Simulation summary

Formula	Symmetry	Theory	Result
ordered In0.75Ga0.25	Imm2, no. 44	r2SCAN	volume 25 A^3/atom
Sb2Se	Cmm2, no. 35	r2SCAN+rVV10	reflection dip wavelength λ_dip 690 nm; reflectivity at the dip wavelength 59 %
C8H9CoNO6	P-1, no. 2	r2SCAN+rVV10	electron effective mass for density of states calculations 19 mₑ; effective density of states at the conduction band edge at 300 K 2e+21 per cm³; energy offset of the next same-spin conduction band 0.36 eV; valence-band density-of-states effective mass 27 mₑ; effective density of states in the valence band at 300 K 3.4e+21 per cm³; VB1–VB2 splitting in the spin channel of the VBM 0.07 eV
Sn3SbTe4	I4/mmm	r2SCAN+rVV10	unscreened plasma energy of the conduction electrons 4.06 eV; minimum Drude plasma frequency over polarization directions 3.35 eV; ħω of the lowest plasmon 5.49 eV; LSPR quality factor −ε′/ε″ (λ = 633 nm) 0.83; solar-weighted absorptance of an optically thick sample 27 %; daylight transmission at 10 nm thickness 14 %